DFT results

Q: What does RPBE//rev-vdW-DF2 give for the reaction Zr(CH3)2Cp2* → Zr(CH3)2(Cp)* + (Cp)* on Al-terminated D023-ZrAl3(110) (remark: the barrier may be far too high, as the path may not begin at the reactant's lowest pose; the saddle is mainly another motion than the bond's breaking; the reactant is unbound in this method, so this means little)?
A: The Ea from the adsorbed reactant is 1.72 eV.

Q: What does rev-vdW-DF2 give for the reaction SiH3N(CH3)2* → SiH2N(CH3)2* + H* on Si-terminated MnP-type RhSi(011) (axes b < a < c) precovered with 10.1 F per nm² (1.58 nm² cell) (remark: this method missed its lab check on clean surfaces' barriers; the surface itself rearranges; the layer rearranges into a lower form than its reference; it may split as it lands; the layer has a lower arrangement that the search missed; counts from the reactant's rearranged layer; may include a further rebuilding of the surface)?
A: The Ea from the adsorbed reactant is 0.17 eV.

Task: estimate the rev-vdW-DF2 result for SiF2* → SiF* + F* on Ir(100) (remark: this method missed its lab check).
Answer: Ea from the adsorbed reactant 0.91 eV and ETS relative to the gas-phase reactant -2.46 eV

Q: What does RPBE//rev-vdW-DF2 give for the reaction Hf(cyclo[CCHCHCHCH])(Cp)* → Hf(Cp)* + cyclo[CCHCHCHCH]* on Hf/N-terminated HfN(100) (remark: DFT didn't follow the whole path)?
A: The Ea from the adsorbed reactant is 1.49 eV.